Computed values

Q: What does r2SCAN+rVV10 with HSE06 band edges give for TaSi2(10-11)/NbO2(101) (remark: this method failed a lab check: a barrier's change between two metals on one substrate)?
A: The n-SBH is 0.40 eV and the p-SBH is 1.12 eV.

Task: estimate the a dielectric-dependent hybrid+SOC result for the junction between Sr0.5Pb0.5Zr0.75Ti0.25O3 and CaZrxHf1−xO3 (x = 0.75) (substrate: Sr0.5Pb0.5Zr0.75Ti0.25O3(001)).
Answer: ΔEv (Sr0.5Pb0.5Zr0.75Ti0.25O3 relative to CaZr0.75Hf0.25O3) 1.225 eV, calculated Eg(Sr0.5Pb0.5Zr0.75Ti0.25O3) 3.391 eV and calculated Eg(CaZr0.75Hf0.25O3) 6.142 eV